Zn4SSe2Te (Pm, #6) was studied in DFT (PBE), where its mean bond length between the Zn site and its 4 nearest neighbours equals 2.506 Å. Ga3Al3P4As2 (Pmm2) was studied in r2SCAN meta-GGA, where its computed electronic band gap equals 1.65 eV. Within SCAN, In3P2As (P3m1, #156) ((0001) plane strained biaxially by +1.5%) is found to have a mean atomic volume of 26.9 Å^3/atom. Within DFT (PBEsol), MgCd2ZnS4 (P3m1, #156) is found to have an effective mass of electrons of 0.17 m_0.